Computed values

Formula, Symmetry, Functional, Result
Li5Co3O8, P1, r²SCAN+U, occupation n_3d per Co atom 7.0; band center ε_3d − E_VBM of occupied Co states -3.10 eV; occupation n_2p per O atom 5.1; band center ε_2p − E_VBM of occupied O states -2.99 eV
C7H8MnO7, P3_221, r²SCAN+rVV10, occupation n_2p per O atom 4.7; band center ε_2p − E_VBM of occupied O states -5.79 eV
CaLaPt2Ga2, P-3m1, r2SCAN, magnitude of the La quadrupole coupling constant 45.7 MHz; highest zero-field quadrupole resonance frequency of the La nuclei 9.80 MHz; electric field gradient Vzz at Ga 15.9 ×10²¹ V/m²; η of the EFG at Ga 0.00; magnitude of the Ga quadrupole coupling constant 65.6 MHz; highest zero-field quadrupole resonance frequency of the Ga nuclei 32.8 MHz
CoGaV3Se8, R3m, r2SCAN, electron effective mass 39.00 m₀
LaIr4Zn, P-6m2, r2SCAN, occupation n_3d per Zn atom 9.9; Zn 3d-band center vs. EF (occupied states) -7.54 eV
PuNiAs, P6_3/mmc, r2SCAN, DOS at the Fermi level (SOC included) 1.75 per eV per atom
Sc2NiPt3, Cmmm, r2SCAN, ⟨V_Bader⟩(Sc) 9.5 Å^3; ⟨V_Bader⟩(Ni) 12.3 Å^3; ⟨V_Bader⟩(Pt) 20.7 Å^3
NH4Cu(HSeO3)2Cl, Pnma, r2SCAN, volume 11.6 Å³ per atom
Ti5NbSb2, P-4m2, r2SCAN, volume 17.9 Å³ per atom
Y2MgCo, P4/mmm, r2SCAN, interband imaginary permittivity ε″ at 3 eV 9.8; interband imaginary permittivity ε″ at 5 eV 6.8
ZnFe2V3O11, P-1, r²SCAN+U, net magnetization 0.00 μB per atom
Co2PdP, Cmcm, r2SCAN, nearest-neighbour bond length d(Co–P) 2.22 Å; nearest-neighbour bond length d(Pd–P) 2.37 Å